DFT results

Y3BiRu4O14 (space group R-3m, #166) by HSE06 → calculated smallest direct gap 1.66 eV
GdPdSbO6 (space group P312, #149) by HSE06 → calculated smallest direct gap 3.58 eV, calculated electronic band gap E_g with SOC included 3.46 eV
Na2FeCl4 (space group Pbam, #55) by HSE06 → calculated smallest direct gap 4.08 eV
La3BiTe6 (space group Cmc21) by HSE06 → calculated smallest direct gap 1.11 eV, calculated electronic band gap E_g with SOC included 0.74 eV, calculated minimum vertical band gap in the presence of SOC 0.86 eV
Rb2Mg3PaF12 (space group R-3m, #166) by HSE06 → calculated smallest direct gap 3.56 eV
Na2Au2P2S6 (space group C2) by r2SCAN → calculated smallest direct gap 2.26 eV, calculated electronic band gap E_g with SOC included 2.02 eV
CaNi2O4 (space group C2/c, #15) by r2SCAN+U → calculated smallest direct gap 1.19 eV
KAuS2 (space group P4/mbm, #127) by HSE06 → calculated smallest direct gap 2.37 eV, calculated electronic band gap E_g with SOC included 2.00 eV, calculated minimum vertical band gap in the presence of SOC 2.37 eV